With r²SCAN+rVV10, we obtain for tetrakis(dimethylamido)hafnium adsorbed on (-111) facet of monoclinic HfO2 bearing 2.3 terminal and 6.9 bridging chlorine atoms per square nanometer (in-plane cell area 1.31 nm²) (remark: includes the strain of a crowded layer) a change in surface dipole moment per simulation cell upon adsorption (positive when its positive end faces outward) of 0.13 e Å, an adsorption-energy ZPE correction of 0.04 eV and a molar entropy of adsorption (harmonic) at 250 °C and 1 bar of -219 J/(mol K).